* CuMnTi6 [No. 139]: r2SCAN mean Bader charge on titanium atoms 0.47 e, mean Bader charge on manganese atoms -1.46 e, mean Bader charge on copper atoms -1.36 e
* AlNiTi [No. 38]: r2SCAN mean Bader charge on titanium atoms 1.18 e, mean Bader charge on nickel atoms -1.95 e, mean Bader charge on aluminum atoms 0.77 e